Simulation summary

compound & symmetry & case & method & remark & result \\
\hline
Na & Im-3m & +1% biaxial strain in the (110) plane & GGA-PBEsol & doubtful & average nearest-neighbor distance ⟨d_NN⟩ 3.596 Å; min. Na–1NN distance 3.596 Å; maximum first-shell Na–neighbour separation r_max 3.649 Å \\
trigonal NbMo2CN2 & P3m1 & - & GGA-PBEsol & - & crystal density 8.754 g/cm3; average nearest-neighbor distance ⟨d_NN⟩ 2.167 Å; cell parameter a 2.898 Å; c lattice constant 8.472 Å; mean bond length between the Mo site and its 6 nearest neighbours 2.163 Å \\